- Si(111), with one Cl on each top Si atom, then modified (Cl replaced by F: 0.9 per nm²), recoil ejection of SiF from the surface, kick along the outward normal to the group SiF as a whole, which has 3 Si-Si bonds to the surface and whose Si lies 2.07 Å below the highest atom, 1.15 nm² cell at 0 K, one trajectory after a recoil of 7.732 eV: r2SCAN molecular dynamics m(SiF) within the atomic spheres at t = 113.59 fs 0.18 Bohr magnetons, m(SiF) within the atomic spheres at t = 139.74 fs 0.23 Bohr magnetons
- bare GaN(10-10), ordered monolayer of the thiol C6HF5S (R-SH → RS* + H*, R = pentafluorophenyl, H* on a surface anion), 3.04 molecules per nm², 1 per cell: rev-vdW-DF2 (remark: this kind of calculation missed its lab check; such changes were mostly too negative) WF shift vs. uncoated substrate (flat-band vacuum-level step) 0.46 eV